{"compound": "Si with 2 C, 1 Ge and 1 H added and 1 host atom(s) removed (charge state −1, configuration 991058)", "method": "PBEsol", "energy change from the start [eV]": -0.55}